Computed values

Within r2SCAN, an O atom (bonded to 2 Ga and 2 Zn; 2.59 Å from the defect) at interstitial H (charge -1; as a hydroxyl; nearest metals Ga at 2.4 Å, Ga at 2.6 Å, Ga at 2.6 Å, Zn at 2.7 Å and Zn at 2.8 Å) in non-crystalline In–Ga–Zn oxide with [In]:[Ga]:[Zn] = 1:1:4 (remark: such values missed their lab check; a learned potential made the glass; it may ionize in a larger cell; metals trap two of the electrons, and in HSE06 such forms are almost never as stable as charge +1; includes a lasting rearrangement of the glass) is found to have a ¹⁷O NMR quadrupolar coupling parameter C_Q of 4.44 MHz and an electric-field-gradient (EFG) asymmetry η of 0.38.